Calculated properties

rhombohedral zirconium(II) iodide (R3m)
functional: HSE
calculated minimum vertical gap between the valence and conduction bands: 1.63 eV
lab value: ZrI2 (α (β-MoTe2 type), P21/m): band gap = 0.1 eV (approximate, electrical)

tetragonal Ag2CuSe4Ta (P-42m)
functional: HSE
calculated minimum vertical gap between the valence and conduction bands: 2.94 eV

tetragonal cerium(IV) germanate (I41/amd)
functional: HSE
calculated minimum vertical gap between the valence and conduction bands: 3.33 eV

monoclinic Ca2I6Sr (C2/m)
functional: r2SCAN+rVV10
calculated minimum vertical gap between the valence and conduction bands: 4.01 eV